Calculated properties

With GGA-PBE, we obtain for ZrTiBr3Cl3 in P31m (+1% biaxial strain in the (0001) plane) a net magnetic moment μ of 0.0 μ_B/atom. With HSE, we obtain for WTa5Cr2N8 in C2/m a net magnetic moment μ of 0.2 μ_B/atom. Experimentally, unstrained MnSi (P213) has a saturation moment per atom of 0.2 μB (below Curie temperature). With GGA-PBEsol, we obtain for FeSi-type manganese monosilicide (uniaxial strain ∥ [110]: +3%, transverse dimensions constant) a net magnetic moment μ of 0.5 μ_B/atom. With GGA-PBEsol, we obtain for FeSbCl in Pmn21 (on the lattice of FeBiCl) a net magnetic moment μ of 0.8 μ_B/atom. With GGA-PBE, we obtain for MnGa2Se4 (manganese gallium selenide) in I-42m (biaxial ε∥ = -0.8%, (001) plane) a net magnetic moment μ of 0.0 μ_B/atom. Calculations on MnFePd3Ni3 in Pmm2 (uniaxial strain ∥ [001]: +2.4%) with GGA-PBEsol yield a net magnetic moment μ of 1.2 μ_B/atom. Calculations on thortveitite-type manganese pyrovanadate (uniaxial strain ∥ [010]: +1.2%) with vdW-DF yield a net magnetic moment μ of 0.9 μ_B/atom. With GGA-PBEsol, we obtain for P2MnFeO6 in R3m a net magnetic moment μ of 0.1 μ_B/atom. Calculations on RbCuAlN2 in P-4m2 (biaxial ε∥ = +1%, (001) plane) with GGA-PBEsol yield a net magnetic moment μ of 0.1 μ_B/atom. Calculations on LaPrZn6Si4 in P6/mmm with GGA-PBEsol yield a net magnetic moment μ of 0.2 μ_B/atom. Calculations on a 2D form of VSnS4 with LDA yield a net magnetic moment μ of 0.0 μ_B/atom. Calculations on rock-salt nickel monoxide with revPBE (remark: not the ground state) yield a net magnetic moment μ of 0.9 μ_B/atom. With rSCAN, we obtain for VReS3Se in P3m1 a net magnetic moment μ of 0.2 μ_B/atom. With AM05, we obtain for low-temperature 4H-strontium manganite (remark: not the ground state) a net magnetic moment μ of 0.6 μ_B/atom. Calculations on GdGaSb2 in P6/mmm with PBE+U yield a net magnetic moment μ of 0.0 μ_B/atom. Calculations on Mn2NF in R-3m (fixed Fe2NF cell) with GGA-PBEsol yield a net magnetic moment μ of 0.9 μ_B/atom. With r²SCAN, we obtain for ReMnPt4Ga2 in R-3m a net magnetic moment μ of 0.8 μ_B/atom. With r²SCAN, we obtain for Co3Ni3Cd2N2 in Pmmm (+1.5% uniaxial strain along [100]) a net magnetic moment μ of 0.5 μ_B/atom. Calculations on LiNd2AgBi4 in P-4m2 with GGA-PBE yield a net magnetic moment μ of 0.8 μ_B/atom. In the lab, TiCo2Sn (Fm-3m) shows a saturation moment per atom of 0.5 μB (L2_1 Heusler). With GGA-PBE, we obtain for L21 TiCo2Sn a net magnetic moment μ of 0.5 μ_B/atom. With GGA-PBE, we obtain for Mn2SeTe in P2/m (uniaxial strain ∥ [001]: +3%) a net magnetic moment μ of 0.0 μ_B/atom. Calculations on a 2D form of Ca2FeO3Cl with GGA-PBE yield a net magnetic moment μ of 0.6 μ_B/atom. With PBE+U, we obtain for Fe3Sb4O6F6 in I-43m a net magnetic moment μ of 0.6 μ_B/atom. Calculations on CrFe4Co10Ga5 in R-3m with GGA-PBE yield a net magnetic moment μ of 1.2 μ_B/atom.